Simulation summary

## ZrCe3O8 (Pm-3m, No. 221)
r2SCAN results
remark: doubtful: it includes the strain energy of another functional's geometry
energy relative to the composition-weighted average of CeO2 and ZrO2 in their Fm-3m forms: 33.34 meV per atom